Calculated properties

Crystal & Space group & System & Theory & Remark & Result \\
\hline
Sr$_{2}$Bi$_{2}$ZnTi$_{3}$O$_{12}$ & Pc & - & DFT (r2SCAN) & - & volumetric mass density 6.44 g/cm3; cohesion energy 5.58 eV atom⁻¹ \\
CaLaMg$_{2}$Au$_{3}$Te$_{2}$ & P4/nmm & - & DFT (r2SCAN) & - & width of the hyperbolic energy window 0.48 eV; C* value in CIELAB colour space 17; L* colour parameter 79; CIE a* -3; CIELAB b* 17; plasma energy (minimum over polarisation directions) 0.16 eV \\
PrNi$_{2}$Pd$_{2}$Al & Cmmm & - & DFT (r2SCAN) & 4f moments left out & total magnetic moment per atom 0.00 μB/atom \\
CdMnAlF$_{7}$(001) surface & P2$_{1}$/m & - & r2SCAN+U & - & γ$_{surf}$ 0.55 J m⁻² \\
ScTeBr & Pmmn & - & rev-vdW-DF2 & - & formation energy from the elements -1.46 eV atom⁻¹ \\
ordered Cs$_{1.5}$Na$_{0.5}$MoO$_{4}$ & P-3m1 & - & r2SCAN+rVV10 & - & volumetric mass density 4.45 g/cm3; energy relative to competing phases 3 meV/atom; cohesion energy 5.04 eV atom⁻¹ \\
RaO & P6$_{3}$/mmc & temperature: 300 & DFT (r2SCAN) & - & κ$_{L}$ along the highest-κ direction at 300 K (r2SCAN, BTE) 4.03 W/m·K; direction-averaged phonon thermal conductivity of the isotopically pure crystal at 300 K from the Boltzmann transport equation with r2SCAN 3.61 W/m·K; four-phonon contribution to the total scattering rate of heat-carrying phonons at 300 K (r2SCAN) 12 %; Λ$_{50}$ at 300 K (phonon BTE, r2SCAN) 8.8 nm; lattice thermal conductivity κ$_{a}$ at 300 K from r2SCAN BTE calculations 3.39 W/m·K; lattice thermal conductivity along the b axis at 300 K (BTE, r2SCAN) 3.39 W/m·K \\
RaZrS$_{3}$(10-10) surface & P6$_{3}$/mmc & - & r2SCAN+rVV10 & - & valence band maximum below the vacuum level 4.63 eV \\
Ba$_{2}$MgAsP & Cmc2$_{1}$ & - & r2SCAN+rVV10 & - & formation energy from the elements -1.24 eV atom⁻¹ \\
ordered In$_{0.875}$Ga$_{0.125}$Se & R3m & - & DFT (r2SCAN) & - & bulk modulus B 20 GPa \\
VFe$_{3}$ & Fm-3m & - & DFT (r2SCAN) & - & formation energy from the elements -0.10 eV atom⁻¹ \\
Fe$_{7}$TaO$_{12}$ & Cc & - & DFT (r2SCAN) & - & volume 10.4 Å³ per atom \\
Hg$_{2}$In$_{4}$O$_{2}$SeS$_{4}$Cl$_{2}$ & Pm & - & r2SCAN+rVV10 & - & bulk modulus B 37 GPa \\
TiVAl$_{4}$B$_{12}$ & P6mm & - & linear response in PBEsol & - & EPC constant λ 0.48 \\
OsIr3Al4 & Im-3m & - & DFT (PBEsol) & - & volumetric mass density 13.62 g/cm3; energy relative to competing phases -9 meV/atom; density of states at the Fermi energy 0.15 per eV per atom \\
MgPdO$_{3}$ & R-3 & - & DFT (r2SCAN) & - & volumetric mass density 5.65 g/cm3; energy relative to competing phases 15 meV/atom; cohesion energy 4.36 eV atom⁻¹ \\
LuCuO$_{2}$ & P4$_{2}$/mmc & - & TASK & - & calculated offset of the lowest direct gap above the band gap from the TASK meta-GGA 0.06 eV \\
NbReTe & F-43m & (311) surface & DFT (r2SCAN) & may be polar & γ$_{surf}$ 1.94 J m⁻² \\
MgAl$_{3}$GeN$_{5}$ & C222$_{1}$ & - & DFT (r2SCAN) & - & bulk modulus B 193 GPa \\
YNbO$_{3}$ & Pca2$_{1}$ & - & DFT (r2SCAN) & - & calculated Kane energy parameter of the lowest vertical band-to-band transition 1.20 eV \\
AlSiCN & Pmn2$_{1}$ & wavelength: 248, thickness: 2000, diameter: 50, bias: 3, gap: HSE06, bands: semilocal & HSE06, without spin-orbit coupling & - & calculated bandgap of the photodiode absorber 4.03 eV \\
ordered Hg$_{0.5}$Zn$_{0.5}$O & I-42d & - & r2SCAN with spin-orbit coupling & - & signed inversion gap at the r2SCAN level (positive if normal, negative if inverted) -0.77 eV \\
Rb$_{6}$PtGe$_{2}$O$_{2}$S$_{6}$ & P-1 & - & hybrid DFT (HSE06) & - & calculated electronic band gap 3.41 eV \\
ordered WSe$_{0.5}$S$_{1.5}$ & P-6m2 & - & r2SCAN+D4 & - & elastic shear modulus 32 GPa; E-modulus 80 GPa \\